CoPt2Sn (space group P4/mmm) (on the lattice of RhPt2Sn) was studied in DFT-PBEsol, where its min. optical phonon freq. at Γ (imag. as negative) equals 52.46 cm⁻¹. NaLi₂As (space group No. 160) was studied in PET-OMat-S (machine-learned potential), where its min. optical phonon freq. at Γ (imag. as negative) equals 97.74 cm⁻¹, its isotropic average of the lattice thermal conductivity tensor at room temperature equals 2.086 W/m-K, its phonon thermal conductivity κ_ph in the plane normal to c at room temperature equals 2.530 W/m-K, its κ_L along the c axis at room temperature equals 1.196 W/m-K and its average κ_L at room temperature (isotopically pure) equals 2.090 W/m-K. Ba₂AuBi (space group No. 225) was studied in hybrid DFT (HSE06), where its min. optical phonon freq. at Γ (imag. as negative) equals 35.00 cm⁻¹. titanium monosulfide (space group No. 194) (-1.6% (101̄0) biaxial strain) was studied in hybrid DFT (HSE06), where its min. optical phonon freq. at Γ (imag. as negative) equals 264.0 cm⁻¹. Within PET-OMAD-S (machine-learned potential), Ta₂V₅ (space group No. 139) is found to have a min. optical phonon freq. at Γ (imag. as negative) of 28.17 cm⁻¹. HfWAu₈ (space group No. 65) was studied in DFT (r2SCAN), where its min. optical phonon freq. at Γ (imag. as negative) equals 46.83 cm⁻¹. Within PET-OMat-S (machine-learned potential), CuAl₂PS₂ (space group No. 119) is found to have a min. optical phonon freq. at Γ (imag. as negative) of 84.66 cm⁻¹, an isotropic average of the lattice thermal conductivity tensor at room temperature of 7.643 W/m-K, a phonon thermal conductivity κ_ph in the plane normal to c at room temperature of 9.287 W/m-K, a κ_L along the c axis at room temperature of 4.354 W/m-K and an average κ_L at room temperature (isotopically pure) of 7.677 W/m-K. Within DFT (r2SCAN), MoPt₂Au₂ (space group No. 164) (+1% [11̄00] uniaxial strain) is found to have a min. optical phonon freq. at Γ (imag. as negative) of 25.89 cm⁻¹.